BeZnTe2 [Pmn21, No. 31], uniaxial strain ε = -2.4% along [001] by GGA-PBEsol (remark: without LO-TO splitting) => top optical phonon 489 cm-1
ordered Ge0.5Si0.5C [P-4m2, No. 115], +3% equibiaxial strain in (001) by mBEEF => volume 11 Å³/atom
Rb2AgInI4 [P2/m, No. 10] by PET-MAD-S 1.6 (machine-learned potential) => energy of formation -1.1 eV/atom
Cu3PtNi2 [P3m1, No. 156] by HSEsol => density of states within about 0.2 eV of the Fermi level 0.249 states/eV per atom, spin polarisation near the Fermi level -8.87 %, largest spin moment on one atom 1.084 μB
PoAlGaS4 [I-4] by r²SCAN => volume 25 Å³/atom
Co2Ni4AlGe5 [I4/mmm, No. 139] by HSE => calculated band gap 0.0 eV
LaH2I [R-3m] by HSE06+D3(BJ) => bulk modulus 39 GPa
AlSb [F-43m], +2% uniaxial strain along [110], other dimensions held by PET-MAD-S 1.6 (machine-learned potential) => lowest optical phonon at the zone centre (negative if imaginary) 295.5 cm⁻¹
Nb4N3 [Cmmm, No. 65] by HSE => volume 12 Å³/atom
CsYIn2I4Br2 [P1, No. 1], uniaxial strain ε = -1% along [001] by DFT-LDA => volume 41 Å³/atom
ZrPt [Pmma, No. 51], keeping the TiPt lattice by r²SCAN => mean distance to the nearest neighbour 2.747 Å, mean distance from the Zr site to its 12 nearest neighbours 2.803 Å
CoI3 [R-3, No. 148], P = 3 GPa by r²SCAN+rVV10 (remark: without LO-TO splitting) => top optical phonon 257 cm-1